{"formula": "a-InGaZnO4 (low density, 5.53 g/cc)", "case": "In atom (bonded to 5 O; to 6 O without the defect; 2.40 Å from the defect) at an O vacancy (charge +2; the missing O was bonded to 2 In and 1 Ga; nearest metals In at 2.2 Å, Ga at 2.3 Å, In at 2.4 Å, In at 3.3 Å and Ga at 3.6 Å)", "xc": "r2SCAN meta-GGA", "remark": "not checked against measurements; a learned potential made the glass; without the cell's charged background, about 0.2 eV higher per unit of positive charge; with the core hole its sign may differ", "initial-state indium 1s core-electron binding energy minus its mean value in the film without defects [eV]": 0.14, "initial-state In 1s core-level shift (CLS) from the same atom's binding energy in the pristine structure [eV]": 0.30}
{"formula": "amorphous mixed oxide of indium, gallium and zinc in the atomic proportions 2:1:1", "case": "In atom (bonded to 6 O; 3.91 Å from the defect) at an O vacancy (charge 0; the missing O was bonded to 2 In and 2 Zn; nearest metals Zn at 1.6 Å, In at 1.9 Å, In at 2.2 Å, Zn at 2.4 Å and In at 3.5 Å)", "xc": "r2SCAN meta-GGA", "remark": "not checked against measurements; a learned potential made the glass; with the core hole its sign may differ", "initial-state indium 1s core-electron binding energy minus its mean value in the film without defects [eV]": 0.20, "initial-state In 1s core-level shift (CLS) from the same atom's binding energy in the pristine structure [eV]": 0.07}
{"formula": "amorphous mixed oxide of indium, gallium and zinc in the atomic proportions 2:1:2", "case": "In atom (neighbours O at 2.16, 2.16, 2.16, 2.18, 2.27 and 2.38 Å; nearest metal Ga at 2.97 Å; 2.6 Å from the defect) at interstitial H (charge +1; as a hydroxyl; nearest metals In at 2.6 Å, In at 2.7 Å, Zn at 2.7 Å, Zn at 2.8 Å and Zn at 3.0 Å)", "xc": "r2SCAN meta-GGA", "remark": "not checked against measurements; a learned potential made the glass; without the cell's charged background, about 0.2 eV higher per unit of positive charge; with the core hole its sign may differ", "initial-state indium 1s core-electron binding energy minus its mean value in the film without defects [eV]": 0.22, "initial-state In 1s core-level shift (CLS) from the same atom's binding energy in the pristine structure [eV]": 0.29}
{"formula": "amorphous In-Ga-Zn oxide (In:Ga:Zn = 1:3:2)", "case": "In atom (bonded to 6 O; 3.13 Å from the defect) at interstitial H (charge +1; as a hydroxyl; nearest metals Ga at 2.4 Å, Zn at 2.6 Å, In at 2.6 Å, Ga at 2.7 Å and Zn at 2.9 Å)", "xc": "r2SCAN meta-GGA", "remark": "not checked against measurements; a learned potential made the glass; without the cell's charged background, about 0.2 eV higher per unit of positive charge; with the core hole its sign may differ", "initial-state indium 1s core-electron binding energy minus its mean value in the film without defects [eV]": -0.09, "initial-state In 1s core-level shift (CLS) from the same atom's binding energy in the pristine structure [eV]": 0.13}
{"formula": "amorphous form of In2O3", "case": "In atom (with a share of the trapped electrons; neighbours O at 2.07, 2.13 and 2.32 Å; nearest metal In at 2.99 Å; 2.37 Å from the defect) at an O vacancy holding one H (charge -1; as H on metal; the missing O was bonded to 3 In; nearest metals In at 2.1 Å, In at 2.4 Å, In at 2.5 Å, In at 3.2 Å and In at 3.6 Å)", "xc": "r2SCAN meta-GGA", "remark": "not checked against measurements; a learned potential made the glass; it may ionize in a larger cell; metals trap two of the electrons, and in HSE06 such forms are almost never as stable as charge +1; includes a lasting rearrangement of the glass; without the cell's charged background, about 0.2 eV higher per unit of positive charge; with the core hole its sign may differ", "initial-state indium 1s core-electron binding energy minus its mean value in the film without defects [eV]": 0.12, "initial-state In 1s core-level shift (CLS) from the same atom's binding energy in the pristine structure [eV]": 0.04}
{"formula": "amorphous mixed oxide of indium, gallium and zinc in the atomic proportions 3:1:1", "case": "In atom (bonded to 4 O and 1 H; to 5 O without the defect; 2.04 Å from the defect) at an O vacancy holding one H (charge +1; as H on metal; the missing O was bonded to 2 In and 1 Zn; nearest metals In at 1.9 Å, In at 2.2 Å, Zn at 3.0 Å, Ga at 3.2 Å and In at 3.7 Å)", "xc": "r2SCAN meta-GGA", "remark": "not checked against measurements; a learned potential made the glass; includes a lasting rearrangement of the glass; without the cell's charged background, about 0.2 eV higher per unit of positive charge; with the core hole its sign may differ", "initial-state indium 1s core-electron binding energy minus its mean value in the film without defects [eV]": 0.25, "initial-state In 1s core-level shift (CLS) from the same atom's binding energy in the pristine structure [eV]": 0.47}
{"formula": "amorphous mixed oxide of indium, gallium and zinc in the atomic proportions 1:1:2", "case": "In atom (bonded to 5 O; 2.73 Å from the defect) at interstitial H (charge +1; as a hydroxyl; nearest metals Ga at 2.5 Å, Zn at 2.6 Å, Zn at 2.6 Å, Ga at 2.7 Å and In at 2.7 Å)", "xc": "r2SCAN meta-GGA", "remark": "not checked against measurements; a learned potential made the glass; without the cell's charged background, about 0.2 eV higher per unit of positive charge; with the core hole its sign may differ", "initial-state indium 1s core-electron binding energy minus its mean value in the film without defects [eV]": 0.02, "initial-state In 1s core-level shift (CLS) from the same atom's binding energy in the pristine structure [eV]": 0.31}
{"formula": "amorphous In-Ga-Zn oxide (In:Ga:Zn = 10:1:1)", "case": "In atom (bonded to 5 O; 3.29 Å from the defect) at an O vacancy holding two H (charge +2; as one H on metal and a hydroxyl; the missing O was bonded to 3 In and 1 Zn; nearest metals In at 1.9 Å, In at 2.3 Å, Zn at 2.6 Å, In at 2.8 Å and In at 3.4 Å)", "xc": "r2SCAN meta-GGA", "remark": "not checked against measurements; a learned potential made the glass; without the cell's charged background, about 0.2 eV higher per unit of positive charge; with the core hole its sign may differ", "initial-state indium 1s core-electron binding energy minus its mean value in the film without defects [eV]": 0.30, "initial-state In 1s core-level shift (CLS) from the same atom's binding energy in the pristine structure [eV]": 0.48}
{"formula": "non-crystalline In-Ga oxide of metal composition In:Ga = 1:1", "case": "In atom (bonded to 5 O; 3.96 Å from the defect) at interstitial H (charge -1; as a hydroxyl; nearest metals In at 2.4 Å, Ga at 2.5 Å, In at 2.5 Å, In at 2.7 Å and Ga at 3.0 Å)", "xc": "r2SCAN meta-GGA", "remark": "not checked against measurements; a learned potential made the glass; metals trap two of the electrons, and in HSE06 such forms are almost never as stable as charge +1; includes a lasting rearrangement of the glass; without the cell's charged background, about 0.2 eV higher per unit of positive charge; with the core hole its sign may differ", "initial-state indium 1s core-electron binding energy minus its mean value in the film without defects [eV]": 0.04, "initial-state In 1s core-level shift (CLS) from the same atom's binding energy in the pristine structure [eV]": -0.15}
{"formula": "amorphous mixed oxide of indium, gallium and zinc in the atomic proportions 1:2:1", "case": "In atom (with a share of the trapped electrons; neighbours O at 2.10, 2.16, 2.28 and 2.45 Å; nearest metal Ga at 2.55 Å; 4.36 Å from the defect) at an O vacancy holding one H (charge -1; as H on metal; the missing O was bonded to 1 In, 1 Ga and 1 Zn; nearest metals In at 2.0 Å, Zn at 2.1 Å, Ga at 2.6 Å, Ga at 3.2 Å and Zn at 3.5 Å)", "xc": "r2SCAN meta-GGA", "remark": "not checked against measurements; a learned potential made the glass; metals trap two of the electrons, and in HSE06 such forms are almost never as stable as charge +1; includes a lasting rearrangement of the glass; without the cell's charged background, about 0.2 eV higher per unit of positive charge; with the core hole its sign may differ", "initial-state indium 1s core-electron binding energy minus its mean value in the film without defects [eV]": 0.04, "initial-state In 1s core-level shift (CLS) from the same atom's binding energy in the pristine structure [eV]": -0.01}
{"formula": "amorphous mixed oxide of indium, gallium and zinc in the atomic proportions 3:1:2", "case": "In atom (with a share of the trapped electrons; neighbours O at 2.12, 2.16, 2.25, 2.25 and 2.26 Å; nearest metal In at 2.82 Å; 2.38 Å from the defect) at an O vacancy holding one H (charge -1; as H on metal; the missing O was bonded to 3 In and 1 Zn; nearest metals Zn at 1.7 Å, In at 2.1 Å, In at 2.4 Å, In at 2.5 Å and In at 3.5 Å)", "xc": "r2SCAN meta-GGA", "remark": "not checked against measurements; a learned potential made the glass; it may ionize in a larger cell; metals trap two of the electrons, and in HSE06 such forms are almost never as stable as charge +1; without the cell's charged background, about 0.2 eV higher per unit of positive charge; with the core hole its sign may differ", "initial-state indium 1s core-electron binding energy minus its mean value in the film without defects [eV]": -0.22, "initial-state In 1s core-level shift (CLS) from the same atom's binding energy in the pristine structure [eV]": -0.23}
{"formula": "amorphous In-Ga-Zn oxide (In:Ga:Zn = 4:1:1)", "case": "In atom (bonded to 5 O; 3.37 Å from the defect) at interstitial H (charge -1; as H on metal; nearest metals In at 1.8 Å, In at 2.0 Å, In at 2.9 Å, In at 3.0 Å and Ga at 3.0 Å)", "xc": "r2SCAN meta-GGA", "remark": "not checked against measurements; a learned potential made the glass; usually not the lowest form at this charge; without the cell's charged background, about 0.2 eV higher per unit of positive charge; with the core hole its sign may differ", "initial-state indium 1s core-electron binding energy minus its mean value in the film without defects [eV]": -0.34, "initial-state In 1s core-level shift (CLS) from the same atom's binding energy in the pristine structure [eV]": -0.13}
{"formula": "non-crystalline In-Zn oxide of metal composition In:Zn = 1:3", "case": "In atom (bonded to 6 O; 2.30 Å from the defect) at interstitial H (charge -1; as a hydroxyl; nearest metals In at 2.3 Å, Zn at 2.4 Å, Zn at 2.6 Å, In at 2.7 Å and Zn at 2.7 Å)", "xc": "r2SCAN meta-GGA", "remark": "not checked against measurements; a learned potential made the glass; it may ionize in a larger cell; metals trap two of the electrons, and in HSE06 such forms are almost never as stable as charge +1; without the cell's charged background, about 0.2 eV higher per unit of positive charge; with the core hole its sign may differ", "initial-state indium 1s core-electron binding energy minus its mean value in the film without defects [eV]": 0.51, "initial-state In 1s core-level shift (CLS) from the same atom's binding energy in the pristine structure [eV]": 0.62}
{"formula": "amorphous mixed oxide of indium, gallium and zinc in the atomic proportions 2:3:1", "case": "In atom (with a share of the trapped electrons; neighbours O at 2.16, 2.17, 2.23 and 2.27 Å; nearest metal Ga at 2.75 Å; 1.75 Å from the defect) at an O vacancy (charge 0; the missing O was bonded to 2 In, 1 Ga and 1 Zn; nearest metals Ga at 1.6 Å, In at 1.7 Å, Zn at 2.1 Å, In at 2.5 Å and In at 3.5 Å)", "xc": "r2SCAN meta-GGA", "remark": "not checked against measurements; a learned potential made the glass; with the core hole its sign may differ", "initial-state indium 1s core-electron binding energy minus its mean value in the film without defects [eV]": 0.43, "initial-state In 1s core-level shift (CLS) from the same atom's binding energy in the pristine structure [eV]": 0.26}
{"formula": "amorphous mixed oxide of indium, gallium and zinc in the atomic proportions 2:2:1", "case": "In atom (bonded to 6 O; 3.67 Å from the defect) at interstitial H (charge -1; as a hydroxyl; nearest metals Zn at 2.5 Å, In at 2.7 Å, In at 2.8 Å, Ga at 2.9 Å and Zn at 2.9 Å)", "xc": "r2SCAN meta-GGA", "remark": "not checked against measurements; a learned potential made the glass; it may ionize in a larger cell; metals trap two of the electrons, and in HSE06 such forms are almost never as stable as charge +1; includes a lasting rearrangement of the glass; without the cell's charged background, about 0.2 eV higher per unit of positive charge; with the core hole its sign may differ", "initial-state indium 1s core-electron binding energy minus its mean value in the film without defects [eV]": 0.39, "initial-state In 1s core-level shift (CLS) from the same atom's binding energy in the pristine structure [eV]": 0.21}
{"formula": "amorphous mixed oxide of indium, gallium and zinc in the atomic proportions 3:2:1", "case": "In atom (bonded to 5 O; 3.87 Å from the defect) at an O vacancy (charge 0; the missing O was bonded to 2 In and 2 Ga; nearest metals In at 2.1 Å, In at 2.1 Å, Ga at 2.1 Å, Ga at 2.4 Å and In at 3.5 Å)", "xc": "r2SCAN meta-GGA", "remark": "not checked against measurements; a learned potential made the glass; with the core hole its sign may differ", "initial-state indium 1s core-electron binding energy minus its mean value in the film without defects [eV]": 0.26, "initial-state In 1s core-level shift (CLS) from the same atom's binding energy in the pristine structure [eV]": -0.03}